Calculated properties

Q: What does PBEsol on HSE06 geometries give for a fluorine–aluminum defect pair (F(O)–Al(Hf)) in HfZrO4 (HZO) (Pc, no. 7) (polar orthorhombic phase, Hf and Zr in alternate (001) planes, charge +1, spin 1/2, on the O site with 2 Hf and 1 Zr at a mean 2.11 Å, about C1 symmetry, nucleus: O with 1 Al at 1.88 Å and 2 Zr at 2.05 to 2.22 Å, 2.65 Å from the atom with the most spin) (remark: a lower, rearranged state exists; the sign means little, as η is near 1)?
A: The CQ(¹⁷O) is 1.93 MHz.